Computed values

Crystal  Space group  System  Functional  Remark  Energy of formation [eV/atom]  expt.
Cu$_{3}$RhTiHf  P4mm, #99  -  SevenNet-l3i5 (machine-learned potential)  -  -0.3  -
MgPbSSe  R$\bar{3}$m, #166  R3m configuration, 12% heteroatomic pairs  r2SCAN meta-GGA  -  -1.1  -
RbNa2Bi  Pmmn  -  DFT-LDA  doubtful: it includes the strain energy of another functional's geometry  -0.4  -
Ni2AgSn2  I41/amd  -  DFT (PBE)  -  0.2  -
Hf2Zr3N5  I4/mmm  -  r2SCAN meta-GGA  -  -2.0  -
GaSe  I4/mmm, #139  -  DFT-LDA  -  -0.4  GaSe (phase not stated): formation enthalpy -161.2 kJ/mol
Mo$_{5}$W$_{2}$Ta  P4/mmm, #123  -  TPSS  -  -0.1  -
Fe$_{4}$Mn  C2/m, #12  -  DFT (PBEsol)  -  0.0  -
Ag$_{3}$ZrS$_{4}$  P$\bar{4}$3m, #215  -  DFT (PBEsol)  -  -0.5  -
MgAs2  Cmce  -  DFT (PBEsol)  -  -0.3  -
CsRbOsO4  I-4  -  r2SCAN meta-GGA  -  -1.5  -
AuAgRh$_{8}$  P2/m, #10  -  PET-OMat-S (machine-learned potential)  -  0.1  -
Al$_{5}$NiPtBa  Imm2, #44  -  DFT (PBEsol)  -  -0.6  -
AgPbTeF  P4/nmm, #129  -  SOGGA  -  -1.0  -
KYNiCl6  P312  -  DFT-LDA  doubtful: it includes the strain energy of another functional's geometry  -1.8  -
Sc2Rh4Pd2B  I4/mmm  -  MACE-MPA-0 (machine-learned potential)  -  -0.8  -